According to r²SCAN, monoclinic Cu₂CdSiTeS₃ (No. 8) has a density of 4.83 g/cc, an E_hull (compound itself excluded from the hull) of 58 meV per atom and a cohesive energy of the solid of 3.58 eV per atom.
At the rev-vdW-DF2 level, monoclinic SbSe₂ (No. 12) shows a magnetization M of 0.00 μB per atom.
At the r²SCAN level, trigonal MgAl₂Ge₂ (No. 164) shows a ΔH_f of -0.13 eV per atom.
At the r²SCAN level, orthorhombic Nd₃AuO (No. 63) shows an atomic volume of 23.7 Å^3/atom.